First-principles data

formula, symmetry, system, functional, remark, result
NaGaCr2O8, C2/m, +2.4% biaxial strain in the (100) plane, PBEsol, doubtful, direction-averaged hole mass m_h (harmonic mean) 2.222 m_e
C10H12N2O4, P-1, -, PBEsol+D3(BJ), -, direction-averaged hole mass m_h (harmonic mean) 2.142 m_e
C3H12AlN, R3m, -, r²SCAN+rVV10, doubtful, direction-averaged hole mass m_h (harmonic mean) 3.393 m_e
Cd2GeSe4, I-42m, -, MS1, -, direction-averaged hole mass m_h (harmonic mean) 0.786 m_e
C3S8, P-1, -, r²SCAN+rVV10, -, direction-averaged hole mass m_h (harmonic mean) 1.363 m_e
Ag2SiSeTe2, Cmc2_1, +1.6% (100) biaxial strain, r²SCAN, -, direction-averaged hole mass m_h (harmonic mean) 0.620 m_e; strain energy E_s 2.794 meV per atom; avg. in-plane stress (+ = tension) 0.998 GPa
InGeS3, C2/m, under 1.5 GPa, r²SCAN+D3(BJ), doubtful, direction-averaged hole mass m_h (harmonic mean) 0.773 m_e
perovskite magnesium metagermanate, Pnma, -, rev-vdW-DF2, doubtful, direction-averaged hole mass m_h (harmonic mean) 1.453 m_e
Ga2ScB3N6, P-62m, keeping the Ga2AlB3N6 lattice, SCAN, doubtful, direction-averaged hole mass m_h (harmonic mean) 0.943 m_e
KBaP, F-43m, -2.4% biaxial strain in the (110) plane, HSE06, doubtful, direction-averaged hole mass m_h (harmonic mean) 1.211 m_e
Mg2Ta2O7, C2/m, -, rev-vdW-DF2, -, direction-averaged hole mass m_h (harmonic mean) 1.587 m_e
Rb2AgBr7, I4/mmm, -, vdW-DF-C09, -, direction-averaged hole mass m_h (harmonic mean) 0.862 m_e